With DFT-HSE06, we obtain for BiF3 (space group P-3c1) an a of 7.065 Å, a lattice constant c of 7.177 Å, a D_calc of 8.542 g/cc, a ⟨d_NN⟩ of 2.384 Å and a minimum nearest-neighbour distance of 2.358 Å. Experimentally, BiF3 (phase not stated) has a density of 8.25 g/cm³ (293 K).

Calculations on an Ir-on-Rh substitution (8-fold site) in tetragonal Zn4NiRh3 (space group P4/mmm) (1-in-12 replacement) with DFT-r2SCAN yield an a of 2.968 Å, a lattice constant c of 11.71 Å, a mean dopant–neighbour distance over the 8 closest atoms of 2.590 Å and a relative change in volume per atom of 0.117 %.

With DFT-r2SCAN, we obtain for cubic FeInF3 (space group Pm-3m) an a of 4.152 Å.

Calculations on tetragonal Cs2GeCl5Br (space group I4mm) with DFT-r2SCAN yield an a of 7.433 Å and a lattice constant c of 10.28 Å.

With DFT-r2SCAN, we obtain for V substituting for Ti in Ti3FeAl3Si2 (space group P-62m) (5.56% V) an a of 6.393 Å, a lattice constant c of 3.709 Å, a mean dopant–neighbour distance over the 11 closest atoms of 2.770 Å and a relative change in volume per atom of -0.497 %.

Calculations on trigonal Pd2TiO6 (space group P-31m) with DFT-HSE06 yield an a of 4.990 Å, a lattice constant c of 4.255 Å, a D_calc of 6.455 g/cc, a ⟨d_NN⟩ of 1.971 Å and a mean bond length at the Ti site for 6-fold coordination of 1.976 Å.

With DFT-PBEsol, we obtain for a Ru-on-Co substitution in hexagonal Co3Ti3Ge2Si (space group P-62m) (Ru doping level: 11.1%) an a of 6.169 Å, a lattice constant c of 3.601 Å, a mean dopant–neighbour distance over the 12 closest atoms of 2.662 Å and a relative change in volume per atom of 1.205 %.

With DFT-PBEsol, we obtain for an Al-on-Co substitution (next to 8 Co and 4 Ti) in tetragonal Co5RhTi2 (space group I4/mmm) (1-in-20 replacement) an a of 5.120 Å, a lattice constant c of 7.094 Å, a mean dopant–neighbour distance over the 12 closest atoms of 2.598 Å and a relative change in volume per atom of 1.180 %.